Simulation summary

When trigonal Zn₂PtSc₃ (space group P3̄m1) is calculated with PBEsol with spin–orbit coupling, the electron–phonon coupling constant λ is 0.56, the share of the total EPC constant due to the three lowest-frequency phonon branches is 48 %, the SC transition temperature (Tc) is 1.2 K, the anisotropic Tc is 1.4 K, the critical temperature Tc estimated with McMillan's equation is 1.5 K and the critical temperature Tc estimated with the Allen–Dynes equation is 1.5 K.